Computed values

1. gaseous CrOCl, name: chlorooxochromium: ωB97M-V//ωB97X-D3(BJ) (remark: spin-contaminated) Cr 3d character of the orbital vacated on vertical ionization 41 %, O 2p character of the orbital vacated on vertical ionization 28 %, Cr 4s character of the orbital vacated on vertical ionization 22 %, share of the vertical-ionization hole orbital not accounted for by the isolated atoms' occupied shells 6 %, r_rms (ionized orbital, vertical ionization) 1.4 Å
2. gaseous CrF4, name: chromium tetrafluoride: ωB97M-V//ωB97X-D3(BJ) Cr 3d character of the orbital vacated on vertical ionization 58 %, F 2p character of the orbital vacated on vertical ionization 35 %, share of the vertical-ionization hole orbital not accounted for by the isolated atoms' occupied shells 7 %, r_rms (ionized orbital, vertical ionization) 1.1 Å
3. gaseous CrF5, name: chromium pentafluoride: ωB97M-V//ωB97X-D3(BJ) Cr 3d character of the orbital vacated on vertical ionization 57 %, F 2p character of the orbital vacated on vertical ionization 36 %, share of the vertical-ionization hole orbital not accounted for by the isolated atoms' occupied shells 7 %, r_rms (ionized orbital, vertical ionization) 1.1 Å